[r²SCAN] Ag2 Mg3 Pt1 [P-3m1] (remark: metallic, and in good metals electrons carry most of the heat): B/G ratio = 2.56, longitudinal sound velocity vL = 4.13 km/s, vt = 2.09 km/s, average speed of sound = 2.35 km/s, Debye temperature θD = 272 K, κL,min = 0.70 W m⁻¹ K⁻¹
[r²SCAN] Bi1 In12 Sn3 [P4/mmm]: mean Bader atomic volume of indium = 26.2 Å³, mean Bader atomic volume of tin = 29.2 Å³, mean Bader atomic volume of bismuth = 32.7 Å³